{"formula": "wolframite-type ScNbO4", "sg": "P2/c", "case": "(010) surface", "xc": "the study of adsorption in HSE06+D4 (starting from r²SCAN's structures)", "ΔE_ads(OH) at the HSE06-D4 level [eV]": 2.00}
{"formula": "(100)-oriented Mn2Ge3O8 surface", "sg": "C2/m", "xc": "the study of adsorption in HSE06+D4 (starting from r²SCAN's structures)", "ΔE_ads(OH) at the HSE06-D4 level [eV]": 0.36}
{"formula": "(11-20)-oriented ordered Mg0.5Zn0.5O surface", "sg": "P3m1", "xc": "the study of adsorption in HSE06+D4 (starting from r²SCAN's structures)", "ΔE_ads(OH) at the HSE06-D4 level [eV]": 1.69}
{"formula": "(31-1)-oriented Mn5O8 surface", "sg": "C2/m", "xc": "the study of adsorption in HSE06+D4 (starting from r²SCAN's structures)", "ΔE_ads(OH) at the HSE06-D4 level [eV]": 0.97}